Calculated properties

Within DFT-PBEsol, CaMgGe (P4/nmm) (remark: without LO-TO splitting) is found to have a maximum zone-center phonon frequency (no LO-TO splitting) of 282 cm-1. Mg₂PtGaO₆ (R3, no. 146) was studied in HSEsol+SOC, where its density of electronic states g(E) within roughly 0.4 eV on either side of the Fermi level equals 0.257 states/eV per atom. Experiment gives undoped Rh2S3 (orthorhombic, Pbcn) a band gap of 0.8 eV (thermal gap). Within MS0, a substitutional P impurity at the S site (site 1 of 2) in bowieite (Rh₂S₃) (1 out of 24) is found to have a calculated maximum bandgap in the neighbourhood of the Fermi energy of 0.617 eV and a calculated E_gap (HOMO-LUMO) of 0.000 eV. MgSi₂O₅ (Cmcm, no. 63) was studied in DFT (r2SCAN), where its CBM effective mass equals 0.45 m0. Nb2Fe3Co (P63/mmc) was studied in DFT-PBEsol, where its density of electronic states g(E) within roughly 0.4 eV on either side of the Fermi level equals 1.301 states/eV per atom, its spin polarization around the Fermi energy equals 7.60 % and its largest local magnetic moment (spin contribution) equals 0.979 μ_B. Within DFT (r2SCAN), YSc₂Al (P4mm, no. 99) is found to have a lattice constant a of 3.376 Å and a c lattice constant of 8.551 Å. Within GW (G0W0 from HSE06), Hg₂GeSiP₄ (I4̄, no. 82) is found to have a calculated bandgap energy of 1.62 eV. A substitutional As impurity at the Ge site in Mg₂Cu₃Ge (R3̄m, no. 166) (1 out of 4) was studied in DFT (r2SCAN), where its lattice constant a equals 5.026 Å, its c lattice constant equals 12.00 Å, its average distance from the impurity site to the 6 nearest atoms equals 2.486 Å and its change in cell volume per atom equals 0.526 %. the Sc₄PdIn₃ (110) surface (P4/mmm, no. 123) (7.0 Å thin film) was studied in HSEsol (remark: doubtful: it includes the strain energy of another functional's geometry), where its surface energy σ equals 1.24 J m-2. Within DFT (LDA), NbW₂MoS₈ (Pmm2, no. 25) is found to have a density of electronic states g(E) within roughly 0.4 eV on either side of the Fermi level of 0.295 states/eV per atom. Within DFT-PBEsol, SnSi₃ (Imm2, no. 44) is found to have a V/N of 23.2 Å^3/atom. Within HSEsol, a film with its surfaces parallel to the (100) planes of Zr₂Ge (about 8 Å thick, with tin in place of the outermost germanium) is found to have a density of electronic states g(E) within roughly 0.2 eV on either side of the Fermi level of 0.868 states/eV per atom.